Calculated properties

Crystal; Space group; Case; Method; Remark; Result
amorphous Hf2Si2O5N2; -; one H2O molecule, at one cell's lowest site, centred 2.17 Å from the nearest atom of the undisturbed glass, closest contact H to O 1.76 Å; PBE0-D3(BJ) on r2SCAN+rVV10 geometries; "not checked against measurements; a learned potential made the glass; for the intact gas, which may also react with the glass"; incorporation energy E_inc (free-gas reference, negative means bound) -0.81 eV
RuTi; Pm-3m; Rh on Ti's site, rich limits set by the pure elements or spontaneous vacancies, ignoring other compounds; optB86b-vdW on r2SCAN geometries; not checked against measurements; "solution energy of Rh under Ru-rich conditions, relative to bulk Rh 0.87 eV; solution energy of Rh under Ti-rich conditions, relative to bulk Rh 2.40 eV"